- BaCoO3 (Cmcm), (100) surface, 11.4 Å film: HSEsol calculated electronic band gap 1.8 eV
- Ca3ZnAl3Ge2 (P-62m), (10-10) surface, 6.0 Å film: hybrid DFT (HSE06) workfunction 3.4 eV